We ran LAK on r²SCAN geometries on a Ga atom (bonded to 5 O; to 4 O without the defect; 2.65 Å from the defect) at interstitial H (charge -1; as a hydroxyl; nearest metals Ga at 2.6 Å, Zn at 2.6 Å, Ga at 2.7 Å, Zn at 2.7 Å and In at 3.0 Å) in amorphous InGaZnO4 (cooled at 270 K/ps) (remark: such values missed their lab check; a learned potential made the glass; it may ionize in a larger cell; metals trap two of the electrons, and in HSE06 such forms are almost never as stable as charge +1; includes a lasting rearrangement of the glass; the sign means little, as η is near 1) and found that its quadrupole coupling C_Q of ⁷¹Ga is 9.4 MHz.
We ran DFT (r2SCAN) on a Ga atom (bonded to 5 O at 1.88 to 1.98 Å) in amorphous Ga2O3 (defect-free, quenched sample 1) (remark: such values missed their lab check; a learned potential made the glass; the sign means little, as η is near 1) and found that its quadrupole coupling C_Q of ⁷¹Ga is -18.2 MHz and its field-gradient asymmetry η is 0.93.